First-principles data

2H-niobium diselenide by HSE06+D3(BJ) -> mean density of states in a window of roughly ±0.4 eV centred on E$_F$ 0.605 states/eV per atom
Ba-Zn-Ga-Al compound Ba$_2$ZnGa$_3$Al$_4$ (P$\bar{4}$m2) by GGA-PBEsol -> mean density of states in a window of roughly ±0.4 eV centred on E$_F$ 0.297 states/eV per atom
Ca-Pd-Ag compound CaPd$_2$Ag$_4$ (I4/mmm), neutral V$_{Ag}$ center, periodic cell with 28 atoms by HISS -> mean density of states in a window of roughly ±0.4 eV centred on E$_F$ 0.242 states/eV per atom
MgYCu (Pbcm), Al substituting for Mg, 1 in 8 by AM05 -> mean density of states in a window of roughly ±0.4 eV centred on E$_F$ 0.706 states/eV per atom